crystal & space group & functional & E_form [eV atom⁻¹] \\
\hline
Cs20As4PoS15F8 & #8 & HSEsol & -1.5 \\
Mg2Hg8SeS9 & #1 & r2SCAN+rVV10 & -0.5 \\